First-principles data

Compound; System; Theory; Remark; Ionisation energy of occupied level 22, counted from the highest, degenerate levels grouped [eV]; Ionisation energy of occupied level 23, counted from the highest, degenerate levels grouped [eV]; Ionisation energy of occupied level 24, counted from the highest, degenerate levels grouped [eV]; Ionisation energy of occupied level 25, counted from the highest, degenerate levels grouped [eV]; Ionisation energy of occupied level 26, counted from the highest, degenerate levels grouped [eV]
gaseous SiF3(hmds); name: (bis(trimethylsilyl)amino)trifluorosilane; G0W0@ωB97X-D3(BJ)//ωB97X-D3(BJ); not checked against measurements; 22.2; 23.1; 25.9; 37.3; 38.1